Computed values

Pca2_1 Hf₀.₅Zr₀.₅O₂(111) ferroelectric capacitor with Ir(111) electrodes under short-circuit boundary conditions, 6 cation planes thick, ordered alloy, fcc Ir strained to fit the film, abrupt single-domain model, polarization counted from cubic fluorite, polarized from bottom to top, with one O vacancy just above cation plane 1 from the bottom (by its place in the cubic fluorite), on a site that is fourfold in the bulk, one per 45 Å², neutral cell by PBEsol with a finer k-mesh on r²SCAN+rVV10 geometries (remark: not checked against measurements; includes a local reversal of the film's polarization) -> uncorrected E_form per vacancy with μ set by O₂ at 0 K 3.67 eV
zero-bias junction of w-AlN(0001) with O-terminated IrO₂(101) on both sides, 8 cation planes thick, rutile IrO2 strained to fit the film, single domain, polarized from bottom to top, with one N vacancy in the outermost layer at the top interface, one per 50 Å², neutral cell by PBEsol on r²SCAN+rVV10 geometries (remark: not checked against measurements; an electrode reconstructed) -> uncorrected E_form per vacancy with μ set by N₂ at 0 K 3.19 eV